Simulation summary

HSE06 on r²SCAN geometries gives Ge (Fd-3m) with Ti on 0.781% of the Ge sites (3.4×10²⁰ cm⁻³) (periodic array of neutral dopants, at the undoped r2SCAN lattice, no spin-orbit coupling, conduction band edge taken at L) (remark: not checked against measurements) an energy of the conduction valley at Γ relative to the band edge (undoped host) of -0.041 eV, a change on doping in the energy of the conduction valley at Γ relative to the band edge of 0.008 eV, an energy of the conduction valley at 0.81 of the way from Γ to X relative to the band edge (undoped host) of 0.322 eV and a change on doping in the energy of the conduction valley at 0.81 of the way from Γ to X relative to the band edge of -0.180 eV. HSE06 on r²SCAN geometries gives an In atom (bonded to 5 O; 3.20 Å from the defect) at an O vacancy with one H 2.5 Å away (charge -1; as H on metal; the missing O was bonded to 2 In and 1 Ga; the metals nearest to the vacant site are In at 1.4 Å, Ga at 1.6 Å, In at 2.2 Å, In at 3.2 Å and In at 3.5 Å) in In-Ga-Zn oxide (amorphous, 10:1:1 metal atomic ratio) (remark: such values missed their lab check, which had only other elements; a learned potential made the glass; metals trap two of the electrons, and in HSE06 such forms are almost never as stable as charge +1) a quadrupole coupling C_Q of ¹¹⁵In of -257 MHz. RPBE//rev-vdW-DF2 gives the reaction AlHF* → AlF* + H* on Al-terminated Ni2Al3(10-11) (remark: this method puts whole depositions too far uphill) a reaction energy (each species adsorbed separately) of -0.28 eV. rev-vdW-DF2 gives the reaction Al(N(CH3)2)I* → AlI* + N(CH3)2* on Al/Cu-terminated η2-CuAl(001) (axes b < c < a) (remark: this method puts whole depositions too far uphill) a reaction energy (each species adsorbed separately) of 0.50 eV. LAK on r²SCAN geometries predicts that Zn2SnO4 (P4122) with 6.25% of the O sites occupied by F (3.1×10²¹ cm⁻³) (periodic array of neutral dopants, site beside 3 Zn and 1 Sn, at the undoped r2SCAN lattice, site symmetry 1, no SOC) (remark: the same calculation in HSE06 missed its lab check; another form is close in energy, and other methods may prefer it) has a calculated change in the band gap on doping (between the host-like band edges) of -0.214 eV. r2SCAN gives a Ga dangling bond (backed by two Sb and one O) near the interface of Al2O3 on Ga-terminated GaSb(001) (0.2 Å into the GaSb from interface 1, the upper cation-terminated (001) face of GaSb against Al2O3, total charge 0, reaction: Ga• + HF → Ga-F + H) (remark: one path at one site in one model; the released atom ends up bonded, not free; an end point may not be fully relaxed; a higher saddle may be missing; more than one step, with one saddle converged; the path dips below its start; the path dips below its end; the reactants have a lower arrangement; the products have a lower arrangement; only H's modes are counted; not checked against measurements) a zero-point correction to the forward barrier (with hydrogen) of -0.046 eV, a zero-point correction to the forward barrier (with deuterium) of -0.033 eV, a zero-point correction to the reverse barrier (with hydrogen) of 0.063 eV, a zero-point correction to the reverse barrier (with deuterium) of 0.045 eV, a zero-point correction to the reaction energy (with hydrogen) of -0.110 eV and a zero-point correction to the reaction energy (with deuterium) of -0.078 eV. PW6B95-D3(BJ)//ωB97X-D3(BJ) gives the gas-phase reaction AlF3 + HBr → AlBrF2 + HF (remark: the same calculation in ωB97M-V missed its lab check on activation energies; the saddle lies below the separated products) an activation enthalpy at 298 K (from separated reactants, singlet path) of -21.8 kJ/mol. r²SCAN+rVV10 predicts that the band of the free N-H stretch of hydrogen-bonded NH2 bonded to Mo (one mode per cell) at the reacting site after the step O-MoOCl3* + NH3 → O-MoOCl2(NH2)* + HCl (earlier: MoOCl4 binds at O-H and loses Cl as HCl) on α-cristobalite SiO2(101) slab bearing 4.9 single silanols (≡Si-OH) per square nanometer of surface (cell covering 1.6 square nanometres) (remark: the product may have lower forms) has a mean length of the stretching bonds of 1.015 Å and a Cartesian force constant between the bond's two atoms (along the bond) of 41.6 eV/Å². ωB97X-D3(BJ) gives the TS for the abstraction AlH(CH3)2 + CF3 → Al(CH3)2 + CHF3 in the gas phase (on the doublet surface) a magnitude of the imaginary frequency of 908 cm-1, a Al-C distance (additional bond between the two reactants) of 2.66 Å, a Al-C Mayer bond order (additional bond between the two reactants) of 0.15, a Al-F distance (additional bond between the two reactants) of 2.11 Å, a Al-F Mayer bond order (additional bond between the two reactants) of 0.27 and a total Hirshfeld charge on the first reactant's atoms of 0.02 e. RPBE on rescaled r²SCAN geometries gives a free-standing (112) slab, 0.66 nm thick, of NbP (niobium phosphide) (I41md, tetragonal) (asymmetric slab of 6 atomic layers, ordered H adlayer of 3.4 atoms/nm² on the Nb-terminated top surface, T = 300 K, transport along [11-1]) (remark: not checked against measurements) a ballistic conductance per width (Fermi level shifted by -0.2 eV) of 2.03 G₀/nm, a ballistic conductance per width (Fermi level shifted by -0.1 eV) of 2.18 G₀/nm, a ballistic conductance per width (Fermi level shifted by +0.1 eV) of 2.63 G₀/nm and a ballistic conductance per width (Fermi level shifted by +0.2 eV) of 2.23 G₀/nm. HSE06 + one-dimensional multiphonon theory predicts that a complex of Si on the N site and Mg replacing Si (Si_N–Mg_Si) in beta-silicon nitride (N site surrounded by 3 Si atoms averaging 1.73 Å away, m_tot(q = +2) = 1 μB, m_tot(q = +1) = 0 μB, q = +2 not in its ground-state configuration) (remark: depends on where the coupling is taken; such values missed their lab check badly, and real capture can be far faster) has a direct multiphonon capture cross-section at 300 K (hole capture at charge +1) of 3e-19 cm², a direct multiphonon capture cross-section at 150 K (hole capture at charge +1) of 2e-20 cm², a direct multiphonon capture cross-section at 450 K (hole capture at charge +1) of 1.1e-18 cm², a direct multiphonon capture coefficient at 300 K (hole capture at charge +1) of 3.5e-12 cm³/s and an activation energy of the capture cross-section near 300 K (hole capture at charge +1) of 0.09 eV. optB88-vdW//rev-vdW-DF2 gives the reaction SiCl4* → SiCl3* + Cl* on Si-terminated C54-TiSi2(111) precovered with 13.2 F per nm² (1.36 nm² cell) (remark: the same calculation in rev-vdW-DF2 missed its lab check on clean surfaces' barriers; the layer has a lower arrangement that the search missed; the barrier may be too high, as the path starts above the reactants' lowest state; the surface itself rearranges; counts from the reactant's rearranged layer; the top may be too high, as its layer is in a higher form than the reactant's; the search may have missed a lower arrangement of the layer; may include a further rebuilding of the surface; the layer is metastable) an energy of the transition state relative to the gas-phase reactant of 2.36 eV and an energy of the transition state less that on the clean surface, both relative to the gas of 2.19 eV. PBE0-D3(BJ)/SMD//B3LYP-D4 predicts that H3O⁺-mediated Si–C bond hydrolysis in Si(OH)3–CH3 (low-k SiCOH cluster model) in aqueous solution (1 further explicit water, etchant at 1 mol/L, dissociative path) (remark: this method missed its lab check; the change with temperature is unreliable; with so few waters the barrier may be far off) has a log10 of the Eyring rate per bond in s⁻¹ (80 °C, 1 mol/L of etchant) of -10.9 and a log10 of the Eyring rate per bond in s⁻¹ (160 °C, 1 mol/L of etchant) of -7.9. r²SCAN+rVV10 predicts that the etch step COF2(g) → CO (on 1 C) + 2 F (each on 1 Si) (COF2 breaking its C-F bond) on unpassivated 4H-SiC(11-20) (simulation cell with a 1.07 nm² cross-section parallel to the surface) (remark: not checked against measurements) has an adsorption energy before reaction (negative if bound) of -0.38 eV and a reaction energy (from the separated reactants to the product) of -5.03 eV. HSE06 band edges on the r²SCAN+rVV10 line-up gives a shorted capacitor of polar (Pca21) Hf0.5Zr0.5O2 (001) on Ti-ended TiN(111) and under Al(111) (8 cation planes thick, ordered alloy, rock-salt TiN and fcc Al strained to fit the film, abrupt single-domain model, polarization counted from cubic fluorite, polarized away from the top interface) (remark: this method missed its lab check; the top electrode is strained by up to 6.9%; an electrode reconstructed; the film became distorted at an interface) an electron barrier (interface that the polarization points away from) of 1.72 eV, an electron barrier (interface that the polarization points toward) of 0.80 eV, a hole barrier (interface that the polarization points away from) of 3.99 eV and a hole barrier (interface that the polarization points toward) of 4.91 eV. r²SCAN+rVV10 predicts that lone tin atom on a free-standing one-layer 1H-WSe2 membrane with a small pore of two neighbouring missing Se columns (relaxed adsorption geometry) (remark: this method missed its lab check) has a distance from the sheet's mid-plane of 2.36 Å.